Simulation summary

- CsBiMo2O8 [P-3m1]: G₀W₀@r2SCAN, before the exciton calculated fundamental gap from G0W0 without electron–hole interaction 5.67 eV
- NaGaOSe [P6$_{3}$/m]: G₀W₀@r2SCAN, before the exciton calculated fundamental gap from G0W0 without electron–hole interaction 4.75 eV
- 2H-gallium(II) sulfide: G₀W₀@r2SCAN, before the exciton calculated fundamental gap from G0W0 without electron–hole interaction 3.03 eV
- Na$_{2}$PdP$_{2}$O$_{7}$ [Imm2]: G₀W₀@r2SCAN, before the exciton calculated fundamental gap from G0W0 without electron–hole interaction 4.68 eV
- CsNbO2F2 [Amm2]: G₀W₀@r2SCAN, before the exciton calculated fundamental gap from G0W0 without electron–hole interaction 4.65 eV
- elpasolite cesium sodium indium chloride: G₀W₀@r2SCAN, before the exciton calculated fundamental gap from G0W0 without electron–hole interaction 6.23 eV
- K3PdF5 [Pnma]: G₀W₀@r2SCAN, before the exciton calculated fundamental gap from G0W0 without electron–hole interaction 5.47 eV
- Na$_{2}$PdP$_{2}$S$_{6}$ [C2/m]: G₀W₀@r2SCAN, before the exciton calculated fundamental gap from G0W0 without electron–hole interaction 2.27 eV
- antifluorite potassium oxide: G₀W₀@r2SCAN, before the exciton calculated fundamental gap from G0W0 without electron–hole interaction 3.69 eV
- Y$_{2}$O$_{2}$(O$_{2}$) [C2/m]: G₀W₀@r2SCAN, before the exciton calculated fundamental gap from G0W0 without electron–hole interaction 6.54 eV
- KAuS$_{2}$ (potassium gold sulfide) [P4/mbm]: G₀W₀@r2SCAN, before the exciton calculated fundamental gap from G0W0 without electron–hole interaction 2.32 eV
- calcium titanium silicate (CaTiSiO$_{5}$) [C2/c]: G₀W₀@r2SCAN, before the exciton calculated fundamental gap from G0W0 without electron–hole interaction 5.39 eV
- potassium aluminum molybdate (KAlMo$_{2}$O$_{8}$) [R$\bar{3}$]: G₀W₀@r2SCAN, before the exciton calculated fundamental gap from G0W0 without electron–hole interaction 6.78 eV
- elpasolite Cs2KScCl6 [Fm-3m]: G₀W₀@r2SCAN, before the exciton calculated fundamental gap from G0W0 without electron–hole interaction 7.69 eV
- lead bismuth oxybromide (PbBiO$_{2}$Br) [I4mm]: G₀W₀@r2SCAN, before the exciton calculated fundamental gap from G0W0 without electron–hole interaction 3.09 eV
- ZnBe(SeCN)$_{4}$ [P2$_{1}$]: G₀W₀@r2SCAN, before the exciton calculated fundamental gap from G0W0 without electron–hole interaction 6.04 eV
- rhombohedral barium titanate [R3m]: G₀W₀@r2SCAN, before the exciton calculated fundamental gap from G0W0 without electron–hole interaction 4.25 eV
- Li$_{2}$Mg$_{5}$Ge$_{2}$Te$_{8}$ [P$\bar{3}$m1]: G₀W₀@r2SCAN, before the exciton calculated fundamental gap from G0W0 without electron–hole interaction 1.69 eV
- Zn$_{2}$SbBF$_{4}$ [P2$_{1}$2$_{1}$2$_{1}$]: G₀W₀@r2SCAN, before the exciton calculated fundamental gap from G0W0 without electron–hole interaction 4.15 eV
- zinc cadmium thiocyanate (CdZn(SCN)$_{4}$) [I$\bar{4}$]: G₀W₀@r2SCAN, before the exciton calculated fundamental gap from G0W0 without electron–hole interaction 5.81 eV
- Cs$_{2}$NbO$_{2}$N [Pnma]: G₀W₀@r2SCAN, before the exciton calculated fundamental gap from G0W0 without electron–hole interaction 4.31 eV
- Sr2AlSbO6 [Fm-3m]: G₀W₀@r2SCAN, before the exciton calculated fundamental gap from G0W0 without electron–hole interaction 5.07 eV
- Hg$_{2}$BOF$_{3}$ [Cm]: G₀W₀@r2SCAN, before the exciton calculated fundamental gap from G0W0 without electron–hole interaction 4.23 eV